Computed values

Compound	System	Theory	Remark	Energy of mixing from HfTiSe4 and HfTiTe4 as such sheets [meV/atom]
TiHfTe3Se	2D form	AM05	doubtful: it includes the strain energy of another functional's geometry	3.232